DFT results

compound; system; method; remark; result
dimer-reconstructed Si(100)-(2×1) surface with each dimer atom capped by one H; "etch step (*Si)SiF3 + HF(g) + NH3(g) → *SiH + NH3(g) + SiF4(g) (HF breaking the last Si-Si back bond, with NH3 as the proton's relay; once the site has reacted with 2 HF), 1.18 nm² cell"; rev-vdW-DF2//r2SCAN+rVV10; "r2SCAN+rVV10 missed its lab check on barriers; a higher saddle may lie on the way"; energy barrier from the adsorbed state 0.64 eV
amorphous SiO₂ with a surface concentration of 1.4 free –OH sites/nm²; "etch step (*O)2SiF2 + HF(g) + NH3(g) → (*O)SiF3 + *OH + NH3(g) (HF breaking the Si-O back bond, with NH3 as the proton's relay; once the site has reacted with 1 HF), at the Si that starts bonded to F at 1.58, F at 1.58, O at 1.59 and O at 1.61 Å, whose 1.59 Å bond breaks, 1.45 nm² cell"; r2SCAN+rVV10; "this method missed its lab check on barriers; a barrierless path may exist; one patch of a glass that a learned potential made; one site of one small amorphous model; other bonds change too; the saddle may be that of another motion; the surface is metastable, as it has a lower form"; "reaction barrier with an intermediate as the reference 0.76 eV; energy of the transition state with respect to the infinitely separated reactants -0.97 eV"
(101̄0)-oriented β-Si₃N₄ covered by NH₂ and NH species at respective areal densities of 4.5 and 4.5 per nm²; etch step (*N)3Si(NH2) + HF(g) + H2O(g) → (*N)3SiF + H2O(g) + NH3(g) (HF replacing NH2, with H2O as the proton's relay), 1.32 nm² cell; HSE06-D3(BJ)//r2SCAN+rVV10; "r2SCAN+rVV10 missed its lab check on barriers; a proton is already shared or passed in the adsorbed state"; activation energy Ea with respect to the adsorbed reactant state 0.95 eV
(2×1)-reconstructed Ge(100) surface with one OH/H pair on every dimer and all OH on the same side of the row; etch step (*Ge)2(*GeH)Ge(OH) + HCl(g) → (*Ge)2(*GeH)GeCl + H2O(g) (HCl replacing OH), at the Ge that starts bonded to O at 1.80, Ge at 2.44, Ge at 2.45 and Ge at 2.52 Å, whose 1.80 Å bond breaks, 1.28 nm² cell; RPBE//r2SCAN+rVV10; "r2SCAN+rVV10 missed its lab check on barriers; a higher saddle may lie on the way; a proton is already shared or passed in the adsorbed state; the saddle covers only a later part of the step"; activation energy Ea with respect to the adsorbed reactant state 0.02 eV